Computed values

YAl3N4 in No. 8, (010) face by r²SCAN+rVV10 -> semilocal electron affinity 1.08 eV, semilocal ionisation energy 4.04 eV
Ba11In6O3 in No. 140 by r²SCAN+rVV10 -> elongation of the equilibrium shape 1, flatness of the equilibrium shape 1.07, share of the equilibrium shape on its main form of face 22 %, mean surface energy of the equilibrium shape 0.674 J/m², formation energy of a 5 nm particle -1.074 eV per atom, sphericity of the equilibrium shape 0.97
Gd2ZrO5 in Pnma by PBEsol, at the ground state's structure -> estimated depth of Ce³⁺'s 5d level below the conduction band 0.06 eV
mullite-type YMn2O5 by HSE06 -> computed band gap 3.03 eV [experiment: optical gap 1.21 eV]
SrMn2As2 in No. 139 by r2SCAN -> volume 21.8 Å³ per atom
Ca3Al3SbSi2O14 in No. 150, C_i center by r²SCAN, against HSE06's band edges -> defect's donor level, below the conduction-band bottom 2.06 eV, defect's acceptor level, above the valence-band top 3.94 eV, defect's deepest level, from the nearer band edge 2.06 eV
La2Pt4In3 in No. 12, neutral V_La center by r2SCAN -> change of the net moment by a vacancy 0.00 μB
SrMg2Au in Cmcm by r2SCAN -> energy of formation -0.50 eV per atom
InAl15Si8Se8 in No. 5 by r²SCANh -> volume 23.6 Å³ per atom
V24Mo24C24F in No. 157, NM calculation by r2SCAN -> volume 11.6 Å³ per atom
Hg2InBr in No. 63, (170) face by r²SCAN+rVV10 -> work function 4.27 eV
Ba2ZnN2 in I4/mmm by r2SCAN -> shear modulus 25 GPa, Young's modulus 65 GPa
Hf2CoPd in No. 225 by r2SCAN -> density 12.66 g/cm³, energy above competing phases 106 meV/atom, cohesive energy 5.83 eV/atom, states at Fermi level 0.72 per eV per atom
Bi2AsSe2 in C2/m by r²SCAN+D4 -> bulk modulus 33 GPa
SrTi(PO4)2 in No. 15 by r2SCAN -> depth of the self-trapped hole's level 2.25 eV, hole self-trapping energy 0.94 eV
Cd2Sn2SbAs3 in No. 5, (40-1) face by r²SCAN+rVV10 -> surface energy 0.65 J/m²
CaZnSi2As4 in No. 82 by DD-r²SCANH with spin-orbit coupling -> computed band gap 1.14 eV
PtAg5 in No. 189 by r2SCAN -> computed band gap 0.00 eV
Sc5HfC4 in No. 12, (100) face by BEEF-vdW, on RPBE's structures -> adsorption energy of O by BEEF-vdW -3.91 eV
Sr3CaO4 in No. 65 by r2SCAN -> energy of formation -3.01 eV per atom
SnGeO4 in No. 65, H_i center by a hydrogen-like model (on r²SCAN's band mass) (remark: a hydrogen-like estimate) -> defect's donor level, below the conduction-band bottom 0.02 eV, defect's deepest level, from the nearer band edge 0.02 eV
Ba5Sc6O14 in No. 36, Ag_i center by the study of a defect (r²SCAN, against HSE06's band edges) -> defect's formation energy in mid-gap, under the growth that favours it 1.40 eV, mid-gap cost of interstitial Ag from its element 1.40 eV
TiIrO4 in No. 65 by r2SCAN -> density 7.94 g/cm³, energy above competing phases 72 meV/atom, cohesive energy 5.93 eV/atom, states at Fermi level 0.38 per eV per atom
TiW17Se36 in No. 187 by r²SCAN+rVV10 -> shear modulus 36 GPa, Young's modulus 89 GPa